Formula; Space group; Method; Volumetric mass density [g/cc]; Signed distance to the hull of all other phases (positive above) [meV per atom]; Atomisation energy per atom [eV/atom]
WGa15Si8Te8; C2; r2SCAN+rVV10; 5.04; 178; 3.58